Computed values

Within DFT-r2SCAN, Pt at a Σ = 19 (116)[1-10] symmetric tilt GB in body-centred cubic Mo (most favorable interstitial site, 1 solute per 0.61 nm² of boundary) (remark: this method missed its lab check) is found to have a dopant or impurity segregation energy, bulk Mo substitutional site as zero (negative if trapped) of -1.62 eV.